DFT results

PBEsol run on TiRuO4 [Cmmm, orthorhombic], (100) facet, 12.9 Å thick film finished: work function = 5.81 eV
LDA run on PbSi3CGe3 [Cm, monoclinic], (010) facet, 11.5 Å thick film finished: work function = 4.56 eV
PBEsol run on AlCu [P-6m2, hexagonal], (11-20) facet, 11.0 Å thick film finished: work function = 4.07 eV
WC run on NaYBi [I4/mmm, tetragonal], (100) facet, 6.7 Å thick film finished: work function = 2.74 eV